According to r²SCAN, In4GaAlSb6 (Cm) has a calculated density of 5.373 g/cm^3, a mean nearest-neighbour distance of 2.759 Å, a unit cell dimension a of 19.80 Å, a cell parameter along the b axis of 4.541 Å, a lattice constant c of 9.083 Å and a conventional-cell β of 103.3 deg. At the r²SCAN level, Nb4Ag3Au5 (I4mm) shows a calculated density of 13.24 g/cm^3, a mean nearest-neighbour distance of 2.843 Å, a unit cell dimension a of 4.020 Å, a lattice constant c of 26.06 Å and an avg. NN distance at the Nb site (12 neighbors) of 2.937 Å. According to GGA-PBEsol, LaInTeSe (R3m) has a calculated density of 5.841 g/cm^3, a mean nearest-neighbour distance of 3.112 Å, a unit cell dimension a of 4.423 Å, a lattice constant c of 23.17 Å and an avg. NN distance at the La site (6 neighbors) of 3.094 Å. According to r²SCAN, Mn4Be3S6Se (R3m) has a calculated density of 3.199 g/cm^3, a mean nearest-neighbour distance of 2.262 Å, a unit cell dimension a of 3.744 Å, a lattice constant c of 66.44 Å and an avg. NN distance at the Mn site (4 neighbors) of 2.398 Å. At the GGA-PBEsol level, the Np-Ni compound NpNi₂ (Fd3̄m, cubic) shows a calculated density of 14.20 g/cm^3, a mean nearest-neighbour distance of 2.588 Å, a unit cell dimension a of 6.922 Å and an avg. NN distance at the Ni site (6 neighbors) of 2.447 Å. As measured, it has a = 7.098 Å (Laves phase, polycrystal). At the rVV10 level, CH₄As₂Te (P2₁/c, monoclinic) shows a calculated density of 3.218 g/cm^3, a mean nearest-neighbour distance of 1.623 Å, a unit cell dimension a of 4.276 Å, a cell parameter along the b axis of 8.900 Å, a lattice constant c of 16.26 Å and a conventional-cell β of 101.9 deg. At the GGA-PBEsol level, NpAsS (P4/nmm, tetragonal) shows a calculated density of 9.997 g/cm^3, a mean nearest-neighbour distance of 2.717 Å, a unit cell dimension a of 3.797 Å, a lattice constant c of 7.928 Å and an avg. NN distance at the S site (5 neighbors) of 2.736 Å. When it is measured, a = 3.883, c = 8.344 Å (ZrSiS type). At the GGA-PBEsol level, the gold aluminum tin selenide AuAlSnSe₄ (C2, monoclinic) (C2 configuration) shows a calculated density of 6.026 g/cm^3, a mean nearest-neighbour distance of 2.444 Å, a unit cell dimension a of 8.009 Å, a cell parameter along the b axis of 11.22 Å, a lattice constant c of 12.76 Å and a conventional-cell β of 108.3 deg. At the r²SCAN level, ordered Mg₀.₅Hg₀.₅S₀.₂₅Se₀.₇₅ (R3m, rhombohedral) shows a calculated density of 5.532 g/cm^3, a mean nearest-neighbour distance of 2.568 Å, a unit cell dimension a of 4.243 Å, a lattice constant c of 41.51 Å and an avg. NN distance at the Mg site (4 neighbors) of 2.545 Å. According to r²SCAN, Al₃P₂As (Immm, orthorhombic) has a calculated density of 3.603 g/cm^3, a mean nearest-neighbour distance of 2.509 Å, a unit cell dimension a of 3.592 Å, a cell parameter along the b axis of 5.119 Å, a lattice constant c of 10.92 Å and an avg. NN distance at the Al site (6 neighbors) of 2.559 Å. According to r²SCAN+rVV10, GeFBr (C2/m, monoclinic) has a calculated density of 4.000 g/cm^3, a mean nearest-neighbour distance of 2.131 Å, a unit cell dimension a of 10.55 Å, a cell parameter along the b axis of 3.808 Å, a lattice constant c of 7.313 Å and a conventional-cell β of 104.1 deg. According to r²SCAN, NiAs-type titanium monosulphide has a calculated density of 4.475 g/cm^3, a mean nearest-neighbour distance of 2.476 Å, a unit cell dimension a of 3.268 Å, a lattice constant c of 6.415 Å and an avg. NN distance at the S site (6 neighbors) of 2.476 Å. In experiments on it, the density is 4.46 g/cm³ and a = 3.299, c = 6.38 Å (NiAs type). At the GGA-PBEsol level, cobalt digermanide (C2/m, monoclinic) shows a calculated density of 8.032 g/cm^3, a mean nearest-neighbour distance of 2.391 Å, a unit cell dimension a of 8.370 Å, a cell parameter along the b axis of 3.338 Å, a lattice constant c of 7.006 Å and a conventional-cell β of 120.4 deg. Experimentally, CoGe2 (face-centered orthorhombic) has a density of 7.5 g/cm³. According to r²SCAN, the lithium yttrium ruthenium oxide LiY₂RuO₆ (P2₁/c, monoclinic) has a calculated density of 5.632 g/cm^3, a mean nearest-neighbour distance of 2.019 Å, a unit cell dimension a of 5.262 Å, a cell parameter along the b axis of 5.679 Å, a lattice constant c of 9.121 Å and a conventional-cell β of 124.3 deg. At the r²SCAN level, Y₃AsOS₂ (C2/m, monoclinic) shows a calculated density of 4.635 g/cm^3, a mean nearest-neighbour distance of 2.551 Å, a unit cell dimension a of 19.14 Å, a cell parameter along the b axis of 3.912 Å, a lattice constant c of 8.339 Å and a conventional-cell β of 104.5 deg. At the HSE06+D3 level, ordered GaSe₀.₂₅S₀.₇₅ (Pm, monoclinic) shows a calculated density of 4.111 g/cm^3 and a mean nearest-neighbour distance of 2.348 Å.